Calculated properties

r²SCAN predicts that the 193Ir Mössbauer spectrum of YIr$_{3}$Si$_{2}$ [P6/mmm, no. 191] has an iridium isomer shift referenced to metallic iridium of -0.13 mm/s.
r²SCAN predicts that Zr$_{2}$NiPdAg$_{2}$In$_{2}$ [P-4m2, no. 115] has a mean net atomic charge of Zr from Bader analysis of 1.56 e, a mean net atomic charge of Ni from Bader analysis of -0.84 e, a mean net atomic charge of Pd from Bader analysis of -1.10 e, a mean net atomic charge of Ag from Bader analysis of -0.69 e and a mean net atomic charge of In from Bader analysis of 0.10 e.
r²SCAN predicts that GdCu2O4 [I41/a] has a mean Bader atomic volume of gadolinium of 13.7 Å^3, a mean Bader atomic volume of copper of 9.3 Å^3 and a mean Bader atomic volume of oxygen of 11.4 Å^3.
r²SCAN predicts that SrPt [Pnma, no. 62] has a PDOS(E$_{F}$) of strontium 4d orbitals per eV per atom of Sr of 0.041 and a PDOS(E$_{F}$) of platinum 5d orbitals per eV per atom of Pt of 0.066.
r²SCAN predicts that TiPt$_{2}$Zn$_{2}$Ga [Pmc2$_{1}$, no. 26] has a ρ × λ (worst axis) of 76.4 ×10⁻¹⁶ Ω m².
r²SCAN gives Ba3Ag2In [P4/mmm] a G of 13.0 GPa, an elastic modulus of 33.3 GPa, a Poisson's ratio ν of 0.28, a mass density of 5.79 g cm⁻³, a modulus of hydrostatic compression of 25.0 GPa and an elastic anisotropy (universal index) of 0.28.
r²SCAN predicts that BaPt2In [R-3m] has an In NQCC (absolute value) of 418 MHz and a highest zero-field quadrupole resonance frequency of the In nuclei of 69.7 MHz.
r²SCAN predicts that TbAsS [Pnma, no. 62] has a mean net atomic charge of Tb from Bader analysis of 1.86 e, a mean net atomic charge of As from Bader analysis of -0.54 e and a mean net atomic charge of S from Bader analysis of -1.32 e.
r2SCAN+rVV10 predicts that Cs2PdI6 [I4/mmm] has a pressure derivative of the band gap of -256 meV/GPa, a calculated band-gap deformation potential dE_g/d ln V of 4.02 eV, a calculated derivative of the smallest direct gap with respect to ln V of 2.57 eV and a modulus of hydrostatic compression of 15.7 GPa.
r²SCAN predicts that LaIn2Ge [P4mm] has a bare conduction-electron plasma energy E$_{p}$ of 3.69 eV, a smallest principal value of unscreened ħω_p of 2.35 eV, a lowest plasmon frequency of 12.29 eV, an α$_{s}$ (opaque sample) of 44 %, a fraction of daylight transmitted by a 10-nm-thick film of 17 % and a bandwidth of hyperbolic dispersion of 0.00 eV.
r²SCAN predicts that ZrCr$_{3}$ [R-3m, no. 166] has a μ_0M_s of 0.46 T and a spin polarization P at the Fermi energy of -49 %.
r²SCAN predicts that AlCrS$_{3}$ [Pnma, no. 62] has a bulk modulus B of 44 GPa.
HSE gives Rb$_{3}$KCu$_{2}$F$_{9}$ [P-3m1, no. 164] a calculated E$_{g}$ of 0.97 eV.
r2SCAN+U predicts that BaMn(SO$_{4}$)$_{2}$ [P321, no. 150] has an effective mass of conduction electrons within the a–b plane of 2.1 m_0 and a m$_{e}$*[001] of 1.9 m_0.
HSE predicts that GaSe$_{2}$ [P-1, no. 2] has a calculated smallest direct band-gap energy E$_{g}$,dir of 1.73 eV and a calculated E$_{g}$ (with SOC) of 1.66 eV.
r2SCAN+rVV10 predicts that CsCeSeF2 [Cmcm] has a principal component of the electric field gradient at the cesium site of -4.29 ×10²¹ V/m², an electric field gradient asymmetry η at the cesium nucleus of 0.16, a Cs NQCC (absolute value) of 0.356 MHz, a highest zero-field quadrupole resonance frequency of the Cs nuclei of 0.076 MHz, a principal component of the electric field gradient at the selenium site of -5.92 ×10²¹ V/m² and an electric field gradient asymmetry η at the selenium nucleus of 0.11.